First-principles data

At the DFT-r2SCAN level, Co3TiP2 (C2/m, monoclinic) shows a magnetic moment of 0.0 Bohr magnetons per atom.
At the DFT-r2SCAN level, IrNi2Ge (P4/mmm, tetragonal) shows a magnetic moment of 0.2 Bohr magnetons per atom.
According to DFT-r2SCAN, CuY2O4 (I4/mmm, tetragonal) has a magnetic moment of 0.0 Bohr magnetons per atom.
According to DFT-r2SCAN, PdMgRbF6 (Imma, orthorhombic) has a magnetic moment of 0.0 Bohr magnetons per atom.
At the r2SCAN+rVV10 level, MoTa2Se2S4 (P3m1, trigonal) shows a magnetic moment of 0.1 Bohr magnetons per atom.
At the r2SCAN+U level, MnV2P3O12 (C2/c, monoclinic) shows a magnetic moment of 0.1 Bohr magnetons per atom.
At the DFT-r2SCAN level, HfFe2Pd9 (P4/mmm) shows a magnetic moment of 0.8 Bohr magnetons per atom.
At the DFT-r2SCAN level, CsKPuF6 (P-31c) shows a magnetic moment of 0.4 Bohr magnetons per atom.
According to r2SCAN+U, Ni2CoSbO6 (P1) has a magnetic moment of 0.0 Bohr magnetons per atom.
According to DFT-r2SCAN, MnSbS2Cl (C2/m, monoclinic) has a magnetic moment of 0.0 Bohr magnetons per atom.
According to r2SCAN+U+rVV10, Mn5AgCl12 (C2/m, monoclinic) has a magnetic moment of 0.0 Bohr magnetons per atom.
At the DFT-r2SCAN level, Mn4Ca3Ge4 (I-43m, cubic) shows a magnetic moment of 0.0 Bohr magnetons per atom.
According to r2SCAN+rVV10, RbTlCuBr6 (P1) has a magnetic moment of 0.0 Bohr magnetons per atom.
At the DFT-r2SCAN level, CuBaP2O7 (P-1, triclinic) shows a magnetic moment of 0.0 Bohr magnetons per atom.
According to DFT-r2SCAN, CuAgCa2F8 (P-1, triclinic) has a magnetic moment of 0.0 Bohr magnetons per atom.
At the r2SCAN+rVV10 level, ULa3K4Te8 (R-3m, rhombohedral) shows a magnetic moment of 0.2 Bohr magnetons per atom.